First-principles data

We ran DFT-LDA on hexagonal W3TaS8 (space group P-6m2, No. 187) and found that its D(E) averaged from about 0.4 eV below to about 0.4 eV above EF is 0.174 states/eV per atom. We ran DFT (PBE) on rhombohedral HfTi6C7 (space group R-3m, No. 166) (-4.5% biaxial (0001) strain at constant perpendicular cell length) and found that its D(E) averaged from about 0.4 eV below to about 0.4 eV above EF is 0.157 states/eV per atom, its total energy per atom referenced to zero strain is 89.62 meV/atom and its mean in-plane normal stress in the tension-positive convention is -33.12 GPa. We ran DFT (PBEsol) on tetragonal Ni2SSe (space group P-4m2, No. 115) and found that its D(E) averaged from about 0.4 eV below to about 0.4 eV above EF is 1.054 states/eV per atom. When tetragonal Ru4Pt2NiAl7 (space group P4mm, No. 99) (at p = 2 GPa) is calculated with DFT (PBEsol), the D(E) averaged from about 0.4 eV below to about 0.4 eV above EF is 0.442 states/eV per atom.